Computed values

Task: estimate the PBEsol at r2SCAN's lattice result for a H interstitial defect paired with Pd on a lattice site (H<sub>i</sub>–Pd<sub>Si</sub>) in diamond cubic silicon (charge state +1, Cs symmetry).
Answer: d(H–Si) at the defect (64-atom host supercell, 1 k-point) 1.653 Å

Task: estimate the DFT-PBEsol result for the band of the O-H stretch of OH bonded to two Al (the higher in wavenumber of 2 such; 2 modes per cell) at the reacting site before the step O-H* + MoOCl4 → O-MoOCl3* + HCl on hydroxylated α-Al2O3(0001), with 15.3 bridging OH per nm² (1.4 nm² cell).
Answer: mean internuclear distance r of the bonds taking part in the stretch 0.968 Å